Simulation summary

With PBEsol, we obtain for LaY5Nb2O14 [C2/m, No. 12] a mean atomic volume of 13.1 A^3/atom. Calculations on ordered AlP0.8As0.2(100) surface [I-4, No. 82] (8.8 Å film) with revPBE yield an ionization potential (IP) of 5.17 eV.